compound	space group	system	theory	work function [eV]
Ti2ZnN	C2/m	(001) surface	DFT (r2SCAN)	4.4
HfTeTi	#129	(001) face	r2SCAN+D4	3.9
CGeMo₂	#194	(101̄1) face	DFT (r2SCAN)	4.3
Co₂FeMn	#123	(103) face	DFT (r2SCAN)	4.3
IrOsTa	#62	(101) face	DFT (r2SCAN)	4.3
O₄Ti₃	#139	(100) face	DFT (r2SCAN)	2.4
Ta2Fe3AlSb	R3m	(11-20) surface, no spin	DFT (r2SCAN)	4.4
AsGeZr	#129	(001) face	DFT (r2SCAN)	5.1
Ir₂O₆Re	#136	(110) face	DFT (r2SCAN)	5.4
Cu₂ZnZr	#225	(210) face	DFT (r2SCAN)	3.8
BaGe₂La₂ORu₂	#129	(001) face	DFT (r2SCAN)	2.3
B₄TiW₂	#51	(112) face	DFT (r2SCAN)	4.6
Ag₆Al₂Mg	#164	(011̄2) face	DFT (r2SCAN)	4.3
NiPd₃	#123	(103) face	DFT (r2SCAN)	4.8
BaGeLa₂Se₂	#164	(101̄2) face	r2SCAN+rVV10	3.2
Fe₄P₂Sc	#136	(201) face	DFT (r2SCAN)	4.2
CGa₃Nb₂Zr₃	#193	(112̄0) face	DFT (r2SCAN)	4.4
Pt₂ScZn	#225	(211) face	DFT (r2SCAN)	4.0
CaGa4	I4/mmm	(110) surface	DFT (r2SCAN)	3.9
La₂NaS₃	#164	(011̄3) face	DFT (r2SCAN)	2.4
BiNb₂S₄Sn	#164	(0001) face	r2SCAN+rVV10	6.0
GePd₈	#139	(301) face	DFT (r2SCAN)	5.0
IrYZn	#62	(210) face	DFT (r2SCAN)	3.7
Ir₂La₂O₇	#36	(100) face	DFT (r2SCAN)	4.1
CoFe₃Zr₂	#166	(112̄3) face	DFT (r2SCAN)	3.9
Co₂GaPa	#225	(100) face	DFT (r2SCAN)	4.0
Mg2Ni3Ga	R-3m	(20-25) surface, no spin	DFT (r2SCAN)	3.9
Ga₄Ge₂KPt	#123	(101) face	r2SCAN+rVV10	3.2
MgPd₄	#87	(121) face	DFT (r2SCAN)	4.8
Heusler Pd2HfSn	Fm-3m	(111) surface	DFT-PBEsol	4.7
Nb₈O₁₂Rb₃	#139	(001) face	DFT-PBEsol	1.5
Co₂LaP₄	#139	(321) face, no spin	DFT-PBEsol	4.0